Computed values

1. H scission step BHOC(CH3)(CHC(CH3)(O))* → BOC(CH3)(CHC(CH3)(O))* + H* on the (211) facet of Ir: RPBE//rev-vdW-DF2 (remark: not checked against measurements) surface reaction energy ΔE, each adsorbate in its own cell -1.03 eV
2. reaction Ru(tmm)(CO)2* → Ru(CO)2* + tmm* on Al-terminated RuAl(100), tmm: trimethylenemethane: optB88-vdW//rev-vdW-DF2 (remark: this method puts whole depositions too far uphill; a bond is so stretched that an adsorbate may be little more than its pieces) surface reaction energy ΔE, each adsorbate in its own cell -0.34 eV